Crystal & Symmetry & Method & Result \\
\hline
CaLu2O4 & Pnma & an estimate of Ce³⁺'s light (r2SCAN+U ΔSCF and a learned potential's force constants, scaled to measurement) & predicted energy of the 5d–4f luminescence of Ce³⁺ 2.49 eV \\
ordered In$_{0.5}$GaAl$_{0.5}$O$_3$ & #8 & r2SCAN+rVV10 & formation enthalpy -2.34 eV/atom \\